First-principles data

Formula & Case & Theory & Remark & Core-level V 2p3/2 binding energy (from the vacuum level of the adsorbate-free surface, calibrated to one measured line) [eV] \\
\hline
α-cristobalite SiO2(101) slab with single (Q3) silanols at a coverage of 4.9 nm⁻² & V atom (in C6H13O3V; bonded to 3 O, and to 2 O of the surface) of the adsorbed product of the step O-VO(OiPr)2* + H → O-VO(OiPr)(OCMe2)* + H2 (earlier: VO(OiPr)3 binds at O-H and loses OiPr as iPrOH), adsorbed at an areal density of 0.61/nm² & HSE06 ΔSCF on r²SCAN+rVV10 geometries & its lab check passed, but had no case like this; its calibration, in a metal, may not carry over; the product may have lower forms; about the mean of a spin-split line; less sure for a transition metal in a compound & 521.22 \\